Computed values

LDA+SOC run on tetragonal Pt2PdFe (space group P4/mmm) finished: electronic DOS in a window of about ±0.2 eV centered on the Fermi energy = 1.210 states/eV per atom, largest local magnetic moment (spin contribution) = 3.065 μB, largest orbital moment magnitude on any atom = 0.089 μB
DFT-PBEsol run on AlSc2Zr (space group P4/mmm), on the lattice of MgSc2Zr finished: electronic DOS in a window of about ±0.2 eV centered on the Fermi energy = 1.056 states/eV per atom, ⟨v_F⟩ = 2.377 10⁵ m/s, unscreened plasma energy averaged over polarisation directions = 3.218 eV, Drude plasma frequency for light polarized in the basal plane = 3.512 eV, c-axis unscreened plasma energy = 2.530 eV, ⟨ρλ⟩ (orientational average) = 15.45 10⁻¹⁶ Ω m²
vdW-DF2 run on monoclinic ZrHfCa2As4 (space group P2/m) finished: electronic DOS in a window of about ±0.2 eV centered on the Fermi energy = 0.128 states/eV per atom
hybrid DFT (HSE06) run on rhombohedral Al3CoTi2 (space group R-3m) finished: electronic DOS in a window of about ±0.2 eV centered on the Fermi energy = 0.524 states/eV per atom